Calculations on silicon dangling bond with two N neighbors and one O neighbor, near the interface between Si(001) and Si4O5N2 (1.9 Å into the amorphous Si4O5N2 from interface 1, total charge 0, reaction: Si-H + H′2 → Si-H′ + HH′) with r2SCAN+rVV10 (remark: one path at one site in one model; not checked against measurements) yield a forward barrier of 2.73 eV, a reverse barrier of 2.73 eV and a reaction energy (final less initial state) of 0.00 eV.

With DFT-HSE06, we obtain for a threefold-coordinated Si with two C and one N neighbours and an unpaired dangling bond, near the nitrided SiO2/4H-SiC(11-20) interface (0.6 Å into the 4H-SiC from interface 2, total charge 0, reaction: Si• + NH3 → Si-NH2 + H) (remark: one path at one site in one model; the bonds that change differ from those named; an end point may not be fully relaxed; not checked against measurements) a forward barrier of 1.78 eV, a reverse barrier of 0.54 eV and a reaction energy (final less initial state) of 1.24 eV.